Simulation summary

When AgCuIn2Te4 (I-4) (at 3 GPa) is calculated with hybrid DFT (HSE06), the theoretical band gap is 1.15 eV.
When trigonal Li2BaSrAs2 (P-3m1) is calculated with PBE0, the theoretical band gap is 2.21 eV.